DFT results

According to DFT-r2SCAN, CdZn3SSe3 (space group R3m) (+2% uniaxial strain along [1-100], other dimensions held) has a me* of 0.13 m₀.
At the PBE+D3 level, Sn₂Ge₃SiN₈ (space group C2) (biaxially strained by +1.2% in the (001) plane) shows a me* of 0.17 m₀.